Ga₂AlGe₃As₃O₁₈ (space group P4₂nm) / r²SCAN+rVV10 / electron density-of-states effective mass 0.30 m₀ / hole density-of-states effective mass 1.45 m₀ / minimum energy separation to the next conduction band for states near the CBM 0.24 eV / minimum directional electron effective mass 0.27 m₀ / effective electron mass mn* in the direction of largest mass 0.32 m₀ / splitting between the spin-up and spin-down conduction band minima 0.00 eV
Al₂GeSb₂SiO₁₂ (space group Cmm2) / r²SCAN+rVV10 / electron density-of-states effective mass 0.36 m₀ / hole density-of-states effective mass 1.46 m₀ / minimum energy separation to the next conduction band for states near the CBM 1.49 eV / minimum directional electron effective mass 0.35 m₀ / effective electron mass mn* in the direction of largest mass 0.39 m₀ / splitting between the spin-up and spin-down conduction band minima 0.00 eV